Within ωB97M-V//r2SCAN+rVV10, CoCp(CO)2 adsorbed on bare α-quartz SiO2(0001), closed by siloxane bridges (not dissociated, surface concentration 0.70E14 cm-2) (remark: not checked against measurements) is found to have an electronic adsorption energy ΔE_ads, exothermic negative of -0.56 eV.
COS/H(1 ML, fcc)/Ru(0001) (not dissociated, surface concentration 0.99E14 cm-2) was studied in vdW-DF2 (remark: not checked against measurements; partly dissociated, with a bond stretched by over 18%; at best metastable, as a reacted form is lower in r2SCAN+rVV10), where its electronic adsorption energy ΔE_ads, exothermic negative equals 0.60 eV.
Within r2SCAN+rVV10, SiF4 on Si(100)(2×1) with a single NH2 and a single H on each dimer, the NH2 groups aligned on one side of the row (not dissociated, surface concentration 0.85E14 cm-2) (remark: not checked against measurements) is found to have an electronic adsorption energy ΔE_ads, exothermic negative of -0.66 eV.
RuCp2 adsorbed on bare β-Si3N4(0001) (not dissociated, surface concentration 0.67E14 cm-2) was studied in RPA@PBEsol//r2SCAN+rVV10 (remark: not checked against measurements; partly dissociated, with a bond stretched by over 18%; the surface is metastable, as it has a lower form), where its electronic adsorption energy ΔE_ads, exothermic negative equals -2.25 eV.